Calculations on Mg2GeO4 (space group Fd-3m) with r²SCAN yield a maximum directional lattice thermal conductivity at room temperature from the Boltzmann transport equation with r2SCAN of 34.27 W/m·K.
With GGA-PBEsol, we obtain for the (110) Ga5Ni2Y surface (space group Immm) (non-spin-polarized) a work function of 3.7 eV.
With r2SCAN+rVV10, we obtain for AlInCu2Te4 (space group I-4) a lattice thermal conductivity along the a axis at room temperature from the Boltzmann transport equation with r2SCAN of 8.49 W/m·K, a κ_lat,b (300 K, BTE, r2SCAN) of 8.49 W/m·K, a κL along c at room temperature (r2SCAN-BTE) of 7.85 W/m·K, a phonon mean free path at which the normalized cumulative κL reaches 0.5 (BTE with r2SCAN, T = 300 K) of 179.0 nm, a mean κ_lat at room temperature with no phonon–isotope scattering (r2SCAN phonon BTE) of 8.40 W/m·K and a four-phonon scattering fraction for heat-carrying modes at room temperature from the Boltzmann transport equation with r2SCAN of 17.0 %.
Calculations on SnHgCuAgS4 (space group I-4) with HSE yield a theoretical energy band gap of 0.8 eV.